At the HISS level, the orthorhombic-I zirconium(IV) oxide (010) surface (5.0 Å thin film) shows an ionization energy of 8.9 eV.

According to LDA, the (001) surface of YInO3 in Pnma (5.5 Å film) has an ionization energy of 6.4 eV.

According to HISS, the Ca2Ge3O8 (110) surface in C2/m, No. 12 (10.3 Å thin film) has an ionization energy of 8.4 eV.

At the r²SCAN level, a 2D sheet of AlSCl in P3m1, No. 156 (3 monolayers) (remark: doubtful) shows an ionization energy of 8.2 eV.

According to r2SCAN+D4, the Li2Ba2SbBi (11-20) surface in P-6m2, No. 187 (4.9 Å thin film) has an ionization energy of 2.8 eV.

According to HSE, antimony substituting for tellurium (site 3 of 5) in a sheet of Ga4In2Te5Se (1 out of 15) (remark: doubtful) has an ionization energy of 5.6 eV.

At the LDA level, the TlK2PO4 (100) surface in Imm2, No. 44 (11.3 Å thin film) shows an ionization energy of 4.7 eV.

According to rev-vdW-DF2, the (010) surface of Hg2Zn3Se4Te in R3m (4.2 Å film) has an ionization energy of 5.7 eV.